Computed values

Q: What does DFT-PBEsol give for TaW in No. 74?
A: The density of states within about 0.2 eV of the Fermi level is 0.690 states/eV per atom and the mean Fermi velocity is 5.707 10⁵ m/s.

Q: What does DFT-PBEsol give for Mo5W in No. 12 (under biaxial strain of +3% in the (100) plane)?
A: The density of states within about 0.2 eV of the Fermi level is 0.592 states/eV per atom, the energy relative to the unstrained cell is 37.01 meV/atom and the mean in-plane stress, positive in tension is 12.62 GPa.